First-principles data

| Compound | Symmetry | Case | Functional | Result |
|---|---|---|---|---|
| TiIr5P | P4/mmm | on the lattice of TiPt5P | HISS | frequency of the lowest Γ-point optical mode (negative values denote imaginary frequencies) 92.14 cm⁻¹ |
| Ni5Tl | Cmmm | - | PBEsol+DMFT | theoretical bandgap energy 0.0 eV |